First-principles data

Mo growth on Mo(110) by thermal ALD with alternating pulses of Mo(acac)3 and NH3, doses: 10 Pa for 2 s then 100 Pa for 10 s, with 5 s purges, acac: acetylacetonate
functional: a mean-field microkinetic model on RPBE//rev-vdW-DF2 (worse than guessing on published processes)
remark: this model missed its lab check; the precursor already loosens a ligand as it lands; the model has no sink for the precursor's carbon, so any that stays limits growth; no growth of Mo, with solid Mo2C favoured; that may be false, as this functional puts deposition too far uphill
net Mo GPC at 100 °C: 0.00 atoms/nm²
net Mo GPC at 200 °C: 0.00 atoms/nm²
net Mo GPC at 400 °C: 0.00 atoms/nm²